{"compound": "SrMg₅Ge₂O", "space_group": "Cm, No. 8", "system": "in the SrMg₅Sn₂O lattice", "method": "HSE06", "computed band gap [eV]": 0.00}
{"compound": "ordered Ir₂Te₁.₂₅S₁.₇₅", "space_group": "P1, No. 1", "system": "+1.2% (001) biaxial strain", "method": "PBE0-1/3", "computed band gap [eV]": 1.65}
{"compound": "HfFe₂Pd₉", "space_group": "P4/mmm, No. 123", "method": "PBEsol", "density of states within about 0.4 eV of the Fermi level [states/eV per atom]": 0.844, "spin polarisation near the Fermi level [%]": -35.47, "shear modulus (Hill average) [GPa]": 80.96, "Young's modulus (Hill average) [GPa]": 213.9, "elastic constant C11 [GPa]": 266.6, "elastic constant C12 [GPa]": 167.4}
{"compound": "SrNiPdInSi", "space_group": "Pma2", "method": "MACE-MPA-0 (machine-learned potential)", "lowest optical phonon at the zone centre (negative if imaginary) [cm⁻¹]": 38.91}
{"compound": "Ti₂AuAg", "space_group": "Pmma, No. 51", "method": "LDA", "remark": "doubtful: it includes the strain energy of another functional's geometry", "energy of formation [eV/atom]": -0.27}
{"compound": "Hf₂ZrNi₄Sb₄", "space_group": "I4̄2m, No. 121", "method": "r2SCAN", "remark": "doubtful", "hole mass (harmonic mean over directions) [m_e]": 0.591}
{"compound": "TaMo₂Se₄Te₂", "space_group": "P3m1, No. 156", "method": "HSE06+D3(BJ)", "remark": "doubtful: it includes the strain energy of another functional's geometry", "energy of formation [eV/atom]": -0.54}
{"compound": "Na₆AsPS₈", "space_group": "Pm, No. 6", "method": "r2SCAN+rVV10", "remark": "doubtful", "mean electron mass [m_e]": 1.98}
{"compound": "Ge2CdO2I2", "space_group": "C2/m", "method": "r2SCAN+rVV10", "density [g/cm³]": 5.586, "mean distance to the nearest neighbour [Å]": 2.247, "lattice constant a [Å]": 12.43, "lattice constant b [Å]": 3.829, "lattice constant c [Å]": 8.095, "β of the conventional cell [°]": 123.0}
{"compound": "Ba₃Ta₂CrO₉", "space_group": "P3̄m1, No. 164", "system": "-2% uniaxial strain parallel to [0001]", "method": "r2SCAN+rVV10", "density of states within about 0.4 eV of the Fermi level [states/eV per atom]": 0.133, "spin polarisation near the Fermi level [%]": -70.96, "largest spin moment on one atom [μB]": 2.300, "energy relative to the unstrained cell [meV/atom]": 4.522, "uniaxial stress, positive in tension [GPa]": -5.567}
{"compound": "InScPt2Ga2", "space_group": "P-3m1", "method": "PBEsol", "density of states within about 0.2 eV of the Fermi level [states/eV per atom]": 0.452}
{"compound": "Tb₂O₃", "space_group": "P3̄m1, No. 164", "method": "HSE06", "net moment [μB/atom]": 2.40}
{"compound": "C₈H₁₀N₂O₆", "space_group": "P1, No. 1", "system": "1.5 GPa", "method": "GW (G0W0 from HSE06)", "computed band gap [eV]": 6.30}
{"compound": "RbPbBi", "space_group": "P6₃mc, No. 186", "system": "+3% (112̄0) biaxial strain", "method": "PBE0", "computed smallest direct gap [eV]": 1.079}
{"compound": "ordered In₀.₇₅Ga₀.₂₅Se₀.₇₅S₀.₂₅", "space_group": "Cm, No. 8", "system": "+1% (100) biaxial strain", "method": "HSE06+D3", "computed smallest direct gap [eV]": 1.254, "energy relative to the unstrained cell [meV/atom]": 1.541, "mean in-plane stress, positive in tension [GPa]": 0.926}
{"compound": "L10 NiFe", "space_group": "P4/mmm", "system": "+2.25% uniaxial strain along [110]", "method": "LDA", "lowest optical phonon at the zone centre (negative if imaginary) [cm⁻¹]": 204.7}
{"compound": "ordered BaGeAs₀.₅P₁.₅", "space_group": "C2, No. 5", "system": "-0.8% uniaxial strain parallel to [001]", "method": "PBEsol", "energy relative to the unstrained cell [meV/atom]": 0.384, "uniaxial stress, positive in tension [GPa]": -0.579}
{"compound": "CoNiFe₆", "space_group": "Cmmm, No. 65", "system": "+4.5% shear deformation between [010] and [100]", "method": "MEAM (force field)", "energy relative to the unstrained cell [meV/atom]": 9.479, "shear stress [GPa]": 5.827}
{"compound": "Cd2Si2PAs3", "space_group": "P1", "method": "HSE06", "computed band gap [eV]": 1.75}
{"compound": "Y₄SeO₂", "space_group": "R3̄m, No. 166", "system": "+0.5% (112̄0) biaxial strain", "method": "HSE06", "volume [Å³/atom]": 19.6}
{"compound": "Pt2S2SeTe", "space_group": "P1", "system": "Cm order with 54% unlike pairs", "method": "PET-OMAD-S (machine-learned potential)", "remark": "doubtful: it includes the strain energy of another functional's geometry", "energy relative to the Cm order with 46% unlike pairs [meV/atom]": -5.607}
{"compound": "SiSe2", "space_group": "C2221", "method": "HSE06+D3(BJ)", "computed smallest direct gap [eV]": 2.694}
{"compound": "C4H8N2O2Se", "space_group": "P-1", "system": "-0.5% biaxial strain in the (010) plane", "method": "PBEsol+D3(BJ)", "computed smallest direct gap [eV]": 2.511}
{"compound": "CaAuLi₃", "space_group": "I4mm, No. 107", "method": "HSE12+SOC", "volume [Å³/atom]": 23.0}